At the r2SCAN+rVV10 level, Te(tBu)2 adsorbed on α-cristobalite SiO2(101) with 4.9 single silanols per nm² (molecular adsorbate, areal density 0.61 nm⁻²) (remark: this method missed its lab check) shows an E<sub>ads</sub> (negative for stable adsorption) of -0.83 eV.
According to rev-vdW-DF2, Cr(CO)6 adsorbed on bare Ru(0001) (coverage 0.99 per nm², intact) (remark: the same calculation in r2SCAN+rVV10 missed its lab check; at best metastable, as a reacted form is lower in r2SCAN+rVV10) has an E<sub>ads</sub> (negative for stable adsorption) of -2.99 eV.
According to ωB97M-V//r2SCAN+rVV10, adsorbed HfCl<sub>4</sub> on Si(111):F with every surface Si site bearing one F (molecular adsorbate, areal density 0.87 nm⁻²) (remark: not checked against measurements; an idealized termination; at best metastable, as a reacted form is lower in r2SCAN+rVV10) has an E<sub>ads</sub> (negative for stable adsorption) of -0.38 eV.
At the ωB97M-V//r2SCAN+rVV10 level, CF4 adsorbed on hydroxylated monoclinic HfO2(-111), with 2.3 terminal OH and 2.3 bridging OH per nm² (coverage 0.76 per nm², intact) (remark: not checked against measurements) shows an E<sub>ads</sub> (negative for stable adsorption) of -0.40 eV.
At the vdW-DF2 level, atomic O adsorbed on TiN(111), with a full layer of O in the places of the next N, and H on one O in three (1.08 adsorbates per nm²) (remark: not checked against measurements; an idealized termination; a bond of the surface opens) shows an E<sub>ads</sub> (negative for stable adsorption) of -6.85 eV and an adsorption energy with respect to 1/2 O<sub>2</sub>(g) of -4.16 eV.
At the optB88-vdW//rev-vdW-DF2 level, SiHCl<sub>3</sub> adsorbed on the Rh(211) surface (remark: the same calculation in rev-vdW-DF2 missed its lab check; some starts fell apart, so it may be short-lived) shows an adsorption energy (negative values indicate binding) of -0.97 eV and a ΔE<sub>form</sub> with HCl, SiH<sub>4</sub> and H<sub>2</sub> gases as the energy reference of -3.46 eV.
According to RPBE-D3//r2SCAN+rVV10, SF<sub>6</sub> on rutile-phase SnO<sub>2</sub>(110) bearing 4.7 singly coordinated OH and 4.7 bridging OH per nm² (molecular adsorbate, areal density 0.78 nm⁻²) (remark: not checked against measurements; depends on the slab's thickness) has an E<sub>ads</sub> (negative for stable adsorption) of -0.21 eV.
According to RPBE-D3//r2SCAN+rVV10, B<sub>2</sub>H<sub>6</sub> on unpassivated MgO(100) (molecular adsorbate, areal density 0.71 nm⁻²) (remark: not checked against measurements; at best metastable, as a reacted form is lower in r2SCAN+rVV10) has an E<sub>ads</sub> (negative for stable adsorption) of -0.46 eV.
At the rev-vdW-DF2//r2SCAN+rVV10 level, hexafluoroacetylacetone (enol) adsorbed on Si0.5Ge0.5(100)-(2×1), with one H on each dimer atom (molecular adsorbate, areal density 0.82 nm⁻²) (remark: not checked against measurements; one random arrangement of the alloy; at best metastable, as a reacted form is lower in r2SCAN+rVV10) shows an E<sub>ads</sub> (negative for stable adsorption) of -0.34 eV.
According to r2SCAN+rVV10, SiMeCl3 adsorbed on β-Si3N4(0001) with 6.0 NH2 and 6.0 NH per nm² (molecular adsorbate, areal density 0.67 nm⁻²) (remark: not checked against measurements) has an E<sub>ads</sub> (negative for stable adsorption) of -0.44 eV.
At the rev-vdW-DF2 level, IrO<sub>2</sub> adsorbed on the Ir(111) surface (remark: this method missed its lab check) shows an adsorption energy (negative values indicate binding) of -4.18 eV and an E<sub>f</sub> [reference phases: Ir(s), H<sub>2</sub>O(g), H<sub>2</sub>(g)] of 2.11 eV.
According to HSE06-D3//r2SCAN+rVV10, AsH<sub>3</sub> on hydroxylated α-Al<sub>2</sub>O<sub>3</sub>(0001) with 15.3 bridging OH per nm² (molecular adsorbate, areal density 0.73 nm⁻²) (remark: not checked against measurements) has an E<sub>ads</sub> (negative for stable adsorption) of -0.40 eV.
At the HSE06-D3//r2SCAN+rVV10 level, Hf(NMe2)4 adsorbed on hydroxylated hexagonal La2O3(0001), with 10.0 OH per nm² (molecular adsorbate, areal density 0.83 nm⁻²) (remark: not checked against measurements; one of several forms of this termination; the surface is metastable, as it has a lower form) shows an E<sub>ads</sub> (negative for stable adsorption) of -2.35 eV.
At the rev-vdW-DF2//r2SCAN+rVV10 level, TaCl<sub>5</sub> adsorbed at the hydroxylated (111) facet of bixbyite-structured Y<sub>2</sub>O<sub>3</sub> bearing 3.1 bridging OH groups per nm² (molecular adsorbate, areal density 0.52 nm⁻²) (remark: not checked against measurements; at best metastable, as a reacted form is lower in r2SCAN+rVV10; a bond of the surface opens) shows an E<sub>ads</sub> (negative for stable adsorption) of -3.63 eV.
At the RPBE//rev-vdW-DF2 level, HBr adsorbed on Mo(110) precovered with 8.0 N per nm² (1.12 nm² cell) (remark: the same calculation in rev-vdW-DF2 missed its lab check on clean surfaces) shows an adsorption energy (negative values indicate binding) of 0.14 eV.
According to rev-vdW-DF2//r2SCAN+rVV10, SiMe4 adsorbed on a free monolayer of h-BN (molecular adsorbate, areal density 0.74 nm⁻²) (remark: not checked against measurements) has an E<sub>ads</sub> (negative for stable adsorption) of -0.31 eV.
According to rev-vdW-DF2, EtCpH(ads) on Co(0001) (EtCpH: 1-ethylcyclopentadiene) (remark: this method missed its lab check) has an adsorption energy (negative values indicate binding) of -1.76 eV and a formation energy referenced to gas-phase CH<sub>4</sub> and H<sub>2</sub> of 5.34 eV.
According to HSE06-D3//r2SCAN+rVV10, SiH<sub>4</sub> on fluorinated r-GeO<sub>2</sub>(110) with terminal and bridging F densities of 5.6 and 5.6 nm⁻² (molecular adsorbate, areal density 0.93 nm⁻²) (remark: not checked against measurements; depends on the slab's thickness) has an E<sub>ads</sub> (negative for stable adsorption) of -0.23 eV.
At the RPBE-D3//r2SCAN+rVV10 level, 1,2,4-triazole adsorbed on bare α-MoO3(010) (coverage 0.77 per nm², intact) shows an E<sub>ads</sub> (negative for stable adsorption) of -0.30 eV.
At the rev-vdW-DF2 level, tmeda adsorbed on Ni-terminated δ-Ni2Si(100) (axes b < a < c) (tmeda: tetramethylethylenediamine) (remark: this method missed its lab check) shows an adsorption energy (negative values indicate binding) of -2.47 eV and a ΔE<sub>form</sub> with CH<sub>4</sub>, NH<sub>3</sub> and H<sub>2</sub> gases as the energy reference of 3.27 eV.
At the r2SCAN+rVV10 level, tBuOH adsorbed on bare cubic TaN(100), distorted (molecular adsorbate, areal density 0.65 nm⁻²) (remark: this method missed its lab check; the thin slab distorts; the surface is metastable, as it has a lower form) shows an E<sub>ads</sub> (negative for stable adsorption) of -1.36 eV.
According to r2SCAN+rVV10, CH<sub>4</sub> on p(2×1)-O/W(110), 0.5 ML O in threefold hollows (molecular adsorbate, areal density 0.88 nm⁻²) (remark: not checked against measurements) has an E<sub>ads</sub> (negative for stable adsorption) of -0.20 eV.
At the HSE06-D3//r2SCAN+rVV10 level, H<sub>2</sub>S on fluorinated bixbyite In<sub>2</sub>O<sub>3</sub>(111) (3.4 bridging F/nm²) (molecular adsorbate, areal density 0.56 nm⁻²) (remark: not checked against measurements; at best metastable, as a reacted form is lower in r2SCAN+rVV10) shows an E<sub>ads</sub> (negative for stable adsorption) of -0.92 eV.
At the r2SCAN+rVV10//rev-vdW-DF2 level, Rh(acac)3 adsorbed on Al/Rh-terminated RhAl(110) (acac: acetylacetonate) (remark: the same calculation in rev-vdW-DF2 missed its lab check) shows an adsorption energy (negative values indicate binding) of -1.38 eV and a formation energy relative to Rh(s), CH<sub>4</sub>(g), H<sub>2</sub>O(g) and H<sub>2</sub>(g) of 17.26 eV.